Computed values

ZrFe$_{4}$SiGe (space group Cmmm, no. 65)
functional: HISS
average DOS within approximately ±0.4 eV of the Fermi level: 0.313 states/eV per atom
spin polarization near the Fermi level: -34.35 %
maximum local spin moment: 3.152 μB